Simulation summary

PdPtP4 (space group P21/c)
functional: HSE06
calculated E_g: 0.7 eV